{"compound": "Mn at the Σ9 (114)[1-10] symmetric tilt grain boundary in fcc Cu", "system": "0.92 solute atoms per nm²", "method": "PBEsol", "remark": "the same calculation in r2SCAN missed its lab check; a lower structure may exist", "E_seg at the most stable site (reference: most stable site in bulk Cu, negative = bound) [eV]": -0.19}